## SrTaPt [#129]
hybrid DFT (HSE06) results
remark: without LO-TO splitting
ω_max(Γ): 186 1/cm

## CuAg₂Sn [#139]
PET-MAD-S 1.6 (machine-learned potential) results
remark: without LO-TO splitting
ω_max(Γ): 158 1/cm

## Tl₂HSBr [#11]
DFT-PBEsol results
remark: without LO-TO splitting
ω_max(Γ): 2482 1/cm

## BaZnGa [P63/mmc]
PET-OMat-S (machine-learned potential) results
remark: without LO-TO splitting
ω_max(Γ): 168 1/cm

## CsNaZn2P2 [P-3m1]
DFT-PBEsol results
remark: without LO-TO splitting
ω_max(Γ): 331 1/cm

## SrMgZn [#129]
DFT (r2SCAN) results
remark: without LO-TO splitting
ω_max(Γ): 226 1/cm

## Fr₂CsH₃ [#139], in the Fr₂RbH₃ lattice
DFT-PBEsol results
remark: without LO-TO splitting
ω_max(Γ): 623 1/cm

## CaY2InN [P4/mmm]
hybrid DFT (HSE06) results
remark: without LO-TO splitting
ω_max(Γ): 404 1/cm

## Sc₂ZrPdPt₂ [#15], (001) in-plane biaxial strain of +2%, no out-of-plane cell relaxation
SevenNet-0 (machine-learned potential) results
remark: without LO-TO splitting
ω_max(Γ): 179 1/cm

## Cd₅S₄Se [#8]
PET-OMat-S (machine-learned potential) results
remark: without LO-TO splitting
ω_max(Γ): 276 1/cm

## GeSiN2O [Cc]
DFT-PBEsol results
remark: without LO-TO splitting
ω_max(Γ): 982 1/cm

## In₃Al₂Sb₂As₃ [#160], under uniaxial strain of -2% in the [11̄00] direction
DFT-PBEsol results
remark: without LO-TO splitting
ω_max(Γ): 355 1/cm

## K₂Li₄BiSb [#25], under uniaxial strain of -2.25% in the [001] direction
hybrid DFT (HSE06) results
remark: without LO-TO splitting
ω_max(Γ): 392 1/cm

## HfTaNbC₂ [#44], (001) in-plane biaxial strain of +2%, no out-of-plane cell relaxation
DFT (r2SCAN) results
remark: without LO-TO splitting
ω_max(Γ): 620 1/cm

## GaAlAsSb [#160], strained +1.5% in shear between [112̄0] and [0001]
DFT (r2SCAN) results
remark: without LO-TO splitting
ω_max(Γ): 365 1/cm

## Li3As [Pm-3n]
DFT-PBEsol results
remark: without LO-TO splitting
ω_max(Γ): 560 1/cm